When ordered BaZr₀.₅Ti₀.₅O₃ [Fm-3m, cubic] is calculated with SevenNet-l3i5 (machine-learned potential), the heat of formation is -3.16 eV atom⁻¹.